Calculated properties

| compound | system | theory | remark | result |
|---|---|---|---|---|
| Cs interstitial in a-Si₂N₂O | Fermi level at the middle of the band gap | HSE06 on r2SCAN geometries | not checked against measurements; a learned potential made the glass; the guest binds to a flaw of the glass in some cells | most stable charge state 1 e |
| amorphous In-Ga-O with In:Ga = 1:1 | O atom (bonded to 2 In and 1 Ga; 3.91 Å from the defect) at interstitial H (charge +1; as a hydroxyl; nearest metals Ga at 2.4 Å, Ga at 2.7 Å, In at 2.8 Å, In at 2.8 Å and In at 2.8 Å) | HSE06 on r2SCAN geometries | such values missed their lab check; a learned potential made the glass | quadrupole coupling C_Q of ¹⁷O 4.86 MHz |